Calculated properties

According to DFT-HSE06, Mg replacing Al (Mg(Al)) in Zr3AlC2 MAX phase (1 out of 6) has a DOS near E_F (about ±0.4 eV) of 0.274 states/eV per atom.
At the DFT-HSE06 level, Si replacing Sb (Si(Sb)) (site 3 of 4) in In5Ga2Sb7 (I-4m2) (1 out of 14) shows a theoretical maximum gap around the Fermi energy of 0.254 eV and a theoretical energy gap between occupied and unoccupied states of 0.000 eV.
According to DFT-PBEsol, Rh replacing Co (Rh(Co)) in MnCoSn4 (C2/m) (1 out of 4) has an energy of substitution of -0.93 eV.
According to DFT (LDA), Sc on a lattice site (Sc(Co)) in Co (Fm-3m) (1 out of 27) (remark: doubtful) has a M_tot per cell of 38.78 μ_B.
According to r2SCAN+rVV10, a neutral H interstitial defect (H(i)) in Fe5Ga3 (Cmmm) (32-atom simulation cell) has a DOS near E_F (about ±0.4 eV) of 0.476 states/eV per atom, a spin polarization near the Fermi level of -36.89 %, a M_tot per cell of 51.69 μ_B and a maximum spin magnetic moment on a single atom of 2.781 μ_B.
At the DFT-r2SCAN level, a neutral Pd monovacancy (V(Pd)) (site 1 of 3) in FePd3 (I4/mmm) (32-atom supercell, Pd-rich conditions) shows a defect formation energy of 1.55 eV.
At the rev-vdW-DF2 level, BiSbSeTe2 (R3m) shows a formation enthalpy of -0.21 eV/atom.
At the DFT-PBEsol level, the (100) surface of U2Co2Al (P4/mbm) (7.0 Å thick film) shows a DOS near E_F (about ±0.2 eV) of 2.080 states/eV per atom, a spin polarization near the Fermi level of 48.46 % and a maximum spin magnetic moment on a single atom of 1.775 μ_B.
According to HISS, a neutral Ga monovacancy (V(Ga)) in BaIr2GaSn (P4/nmm) (30-atom simulation cell) has a DOS near E_F (about ±0.4 eV) of 0.312 states/eV per atom.
At the DFT-r2SCAN level, La6Cu3Zn10In2Ga9 (P1) (middle pair) (remark: doubtful: the average over energy may be far from the value at the Fermi level itself, and can even change the other way) shows a DOS near E_F (about ±0.4 eV) of 0.360 states/eV per atom.
According to r2SCAN+D3(BJ), the (11-20) surface of Nb4C2SiGe (P-6m2) (6.4 Å film) has a theoretical band gap of 0.00 eV.
At the DFT-r2SCAN level, Li replacing Pd (Li(Pd)) (next to 10 Pd and 2 Sn) in Pd5Sn (R32) (1 out of 20) shows an energy of substitution of -0.71 eV.
At the TM level, the (010) surface of CsBeBr3 (Cmc21) (7.1 Å thick film) (remark: doubtful: it includes the strain energy of another functional's geometry) shows a surface formation energy of 0.11 J m⁻².
At the rSCAN level, S substituting for Te (3-fold site) in Sb4Te3 (R-3m) (1 in 12) (remark: doubtful: it includes the strain energy of another functional's geometry) shows an energy of substitution of -0.02 eV.
According to DFT-r2SCAN, Cu3AgO4 (Fmmm) has a DOS near E_F (about ±0.4 eV) of 0.499 states/eV per atom, a G_VRH of 19.30 GPa, an aggregate Young's modulus Y (VRH) of 55.53 GPa, an energy relative to the composition-weighted average of AgO and CuO in their P42/mmc forms of -12.35 meV/atom, a Poisson's ratio ν_H in the Hill approximation of 0.438 and a polycrystalline longitudinal sound velocity of 5.223 km s⁻¹.
According to DFT-HSE06, a slab cut parallel to the (0001) plane of Ru4Co (parent-cubic {111} orientation, thickness of about 11 Å, with replacement of the outermost ruthenium by copper) has a DOS near E_F (about ±0.2 eV) of 0.427 states/eV per atom, a spin polarization near the Fermi level of -24.45 % and a maximum spin magnetic moment on a single atom of 2.247 μ_B.
According to DFT-r2SCAN, Zn replacing Ge (Zn(Ge)) in Zr3PdAl3Ge2 (P31m) (1 out of 6) has a lattice parameter along the a axis of 6.745 angstrom, a length of lattice vector c of 3.978 angstrom, an average distance from the impurity site to the 9 nearest atoms of 2.745 angstrom and a relative change in volume per atom of -0.378 %.
At the sX-LDA level, a sheet of Bi4Sb2SeTe8 (Cm) (1 layer) (remark: doubtful) shows an E_vac − E_CBM of 4.73 eV.
According to DFT (LDA), Ga replacing Si (Ga(Si)) in Pt3Pd3Ge2Si (P-6) (25% Ga doping) has a DOS near E_F (about ±0.4 eV) of 0.264 states/eV per atom.
At the GW (G₀W₀@r2SCAN) level, a neutral Cl monovacancy (V(Cl)) in Rb2CaCl2I2 (I4/mmm) (35-atom simulation cell) shows a theoretical maximum gap around the Fermi energy of 3.447 eV and a theoretical energy gap between occupied and unoccupied states of 2.483 eV.
At the DFT-HSE06 level, Ta substituting for Ti in TiAl7 (P2/m) (1 in 4) shows a DOS near E_F (about ±0.4 eV) of 0.373 states/eV per atom.
At the DFT-PBEsol level, the (110) surface of NaAuC2 (P4/mmm) (13.1 Å film) shows a surface formation energy of 0.18 J m⁻².
According to DFT-PBEsol, a neutral Rb monovacancy (V(Rb)) in RbC3O3 (C2/m) (28-atom simulation cell) has a theoretical maximum gap around the Fermi energy of 0.803 eV and a theoretical energy gap between occupied and unoccupied states of 0.018 eV.
At the DFT-PBEsol level, SiGe3 (I-42d) shows a mean atomic volume of 22.0 Å³ per atom.
At the DFT-HSE06 level, S replacing Cl (S(Cl)) in Li2IrCl6 (R-3) (16.7% S doping) shows a M_tot per cell of 2 μ_B and a maximum spin magnetic moment on a single atom of 0.775 μ_B.
According to DFT-HSE06, the (110) surface of NbRhSb (F-43m) (4.3 Å thick film) has a maximum spin magnetic moment on a single atom of 0.682 μ_B.
According to DFT-PBEsol, Li replacing Mg (Li(Mg)) (site 3 of 3) in Mg2Pt3Al (Cmmm) (1 out of 12) has a DOS near E_F (about ±0.4 eV) of 0.214 states/eV per atom.
According to DFT (LDA), Br replacing Se (Br(Se)) in Y6P3TeSe2 (P-1) (1 out of 6) has a DOS near E_F (about ±0.4 eV) of 0.349 states/eV per atom.
According to MS-B86bl, a neutral S monovacancy (V(S)) (next to 4 Zn) in CdZn4S2Te3 (Cm) (30-atom simulation cell, with respect to the elemental phases) (remark: doubtful: it includes the strain energy of another functional's geometry) has a defect formation energy of 2.65 eV.
At the PET-MAD-S 1.6 (machine-learned potential) level, Nb3VRh4In2 (Amm2) shows a formation enthalpy of -0.43 eV/atom.
According to DFT-HSE06, Ca3Mg3Pd5AuGa6 (P31m) (middle pair) has a DOS near E_F (about ±0.4 eV) of 0.336 states/eV per atom.
At the HISS+SOC level, the (100) surface of Cu2InGaSe2Te2 (C2) (8.8 Å thick film) shows a theoretical lowest direct bandgap of 2.039 eV.